First-principles data

crystal	symmetry	case	theory	remark	result
barium platinum oxide (Ba<sub>3</sub>PtO<sub>4</sub>)	I4/mmm, No. 139	-0.5% biaxial strain in the (001) plane	PBEsol	-	energy relative to the unstrained cell 0.899 meV/atom; mean in-plane stress, positive in tension -1.648 GPa
copper indium gallium telluride (Cu<sub>2</sub>InGaTe<sub>4</sub>)	I-42m, No. 121	+1.5% biaxial strain in the (001) plane	r2SCAN	-	energy relative to the unstrained cell 2.610 meV/atom; mean in-plane stress, positive in tension 0.953 GPa
2H-WSe<sub>2</sub>	-	+2.25% biaxial strain in the (0001) plane, other dimensions held	GFN1-xTB (tight binding)	-	energy relative to the unstrained cell 11.77 meV/atom; mean in-plane stress, positive in tension 4.288 GPa
InAlPSb	Pmm2	-2% biaxial strain in the (001) plane	r2SCAN	-	energy relative to the unstrained cell 6.662 meV/atom; mean in-plane stress, positive in tension -1.989 GPa
intermetallic Co<sub>2</sub>ZnSn	Fm-3m, No. 225	+2.4% biaxial strain in the (110) plane	PET-OMat-S (machine-learned potential)	-	energy relative to the unstrained cell 11.00 meV/atom; mean in-plane stress, positive in tension 5.109 GPa
Cs<sub>2</sub>PbCl<sub>2</sub>At<sub>2</sub>	I4/mmm, No. 139	+2% uniaxial strain along [110]	PET-MAD-S 1.6 (machine-learned potential)	-	energy relative to the unstrained cell 1.374 meV/atom; uniaxial stress, positive in tension 0.477 GPa
SnSi7	Cm	+1.6% biaxial strain in the (001) plane	PET-OMat-S (machine-learned potential)	-	energy relative to the unstrained cell 5.282 meV/atom; mean in-plane stress, positive in tension 2.386 GPa
lanthanum nickel oxide (LaNiO<sub>2</sub>)	P4/mmm, No. 123	-3% biaxial strain in the (100) plane	r2SCAN	doubtful	energy relative to the unstrained cell 24.35 meV/atom; mean in-plane stress, positive in tension -10.60 GPa